formula	symmetry	case	functional	remark	electronic density of states near the Fermi level (within about 0.4 eV) [states/eV per atom]
Mg3Au2In	Pmc21	neutral In vacancy defect (Vac_{In}), 24-atom cell	r2SCAN	-	0.316
MgSn2	R32	In replacing Mg (In_{Mg}), 1 in 8	LDA	doubtful	0.416
YPd5Ga	P4/mmm	-	optB88-vdW	-	0.438
VMo3N4	P-6m2	-	N12	-	0.556